Simulation summary

## silicon-I, nitrogen–tellurium defect pair (NSi–TeSi), charge +1, atom: Te with 3 Si at 2.57 Å and 1 N at 3.11 Å, part of the defect
HSE06 ΔSCF on r²SCAN geometries results
remark: such values missed their lab check, which had only other elements; one k-point can split like atoms by about 0.3 eV
Te 3d core-level binding energy shift relative to substitutional Te on the Si site in charge state +2: -1.05 eV